Simulation summary

We ran DFT-HSE06 on the Si_Hf–Zr_Hf complex in m-hafnia (charge -1, spin 1/2, about C1 symmetry, nucleus: Hf with 7 O at 2.03 to 2.24 Å, 3.46 Å from the atom with the most spin) (remark: the isotropic part lacks core polarization) and found that its Hf-177 isotropic HFCC is 15.3 MHz and its axial part (A∥ − A_iso)/2 of the ¹⁷⁷Hf hyperfine tensor is 0.95 MHz.